r2SCAN run on zinc bichromate in P2₁ finished: average QTAIM atomic volume of Zn = 10.8 Å3, average QTAIM atomic volume of Cr = 7.4 Å3, average QTAIM atomic volume of O = 17.9 Å3
r2SCAN run on Na3Al(BO3)2 in P-3m1 finished: average QTAIM atomic volume of Na = 8.5 Å3, average QTAIM atomic volume of Al = 3.2 Å3, average QTAIM atomic volume of B = 1.6 Å3, average QTAIM atomic volume of O = 15.8 Å3
r2SCAN run on SrNi₂Rh in R3m finished: average QTAIM atomic volume of Sr = 20.6 Å3, average QTAIM atomic volume of Ni = 17.6 Å3, average QTAIM atomic volume of Rh = 23.2 Å3
r2SCAN run on MnN in P-1 finished: average QTAIM atomic volume of Mn = 9.9 Å3, average QTAIM atomic volume of N = 12.7 Å3